Calculated properties

[PBE+D3(BJ)] SbSI [Pnma], Se substituting for I, 1 in 8: lattice constant a = 8.402 Å, lattice constant b = 4.034 Å, lattice constant c = 10.01 Å, mean distance from the doped site to its 2 nearest neighbours = 2.775 Å, change in volume per atom = -1.818 %
[PBEsol+D3(BJ)] In8Te2Se5S [Pm] (remark: doubtful: the gap is so narrow that the bands may be inverted): mean electron mass = 0.05 electron masses
[PBE] TaVN2 [P-6], substitutional Sb impurity at the Ta site (site 2 of 3), 11.1% Sb doping: density of states within about 0.4 eV of the Fermi level = 0.258 states/eV per atom
[r2SCAN] Mg5Hg3 [P63/mcm]: lattice constant a = 8.262 Å, lattice constant c = 5.805 Å [expt.: a = 8.26 Å (Mn5Si3 type)]
[PBE] Pb2SnSSe2 [P3m1] (remark: doubtful: the cell is unstable against strain in DFT): elastic constant C11 = 66.65 GPa, elastic constant C12 = 34.02 GPa, elastic constant C13 = 25.31 GPa, elastic constant C33 = 45.75 GPa, elastic constant C44 = -28.07 GPa
[PBE+D3(BJ)] Ga3As2Sb [Cm], neutral Sb-on-Ga antisite defect (next to 2 As and 2 Sb), supercell of 30 atoms: net spin moment of the cell = 0.040 μB, largest spin moment on one atom = 0.009 μB
[LDA] RuPt [P-6m2], (11-20) surface, 8.2 Å film (remark: doubtful: it includes the strain energy of another functional's geometry): surface energy = 2.86 J/m²
[PBE] TiRh [P-6m2], (11-20) slab, film thickness 10.0 Å: work function = 3.91 eV
[PET-OMAD-S+D3(BJ) (machine-learned potential)] Sn3Se5S [R3] (remark: without LO-TO splitting): top optical phonon = 277 cm⁻¹
[MS2] 2H-WTe2 [P63/mmc], sheet, 2 layers: ionization potential = 4.76 eV
[PBE] HgZnSe2 [P63mc], (10-10) surface, 3.7 Å film: mean distance to the nearest neighbour = 2.464 Å, distance between the film's outermost nuclei = 2.674 Å, shortest distance between two atoms = 2.401 Å
[SCAN] Al7P2As5 [R3m]: computed widest gap near the Fermi level = 1.687 eV, computed gap between filled and empty levels = 1.687 eV